Computed values

RaCaPd₂O₆ (P3m1) by r2SCAN meta-GGA => ρ 6.345 g cm⁻³, mean distance to the closest neighbouring atom 2.104 angstrom, unit-cell edge length a 5.707 angstrom, unit cell dimension c 5.334 angstrom, mean distance between the calcium site and the 3 closest atoms 2.320 angstrom
cobalt phosphosulfide (CoPS) (Pmn2₁), +2% strain applied along the [100] axis by HSE06 hybrid DFT => first-shell P bond distance (max.) 2.244 angstrom, average transverse strain -0.384 %
Cs3Au2I (Immm), -2% uniaxial strain along [001] by HSE06 hybrid DFT => first-shell Cs bond distance (max.) 3.859 angstrom, average transverse strain 0.654 %
L12 Ni₃In, -1.2% strain applied along the [001] axis by r2SCAN+rVV10 => total magnetic moment per atom 0.23 μB/atom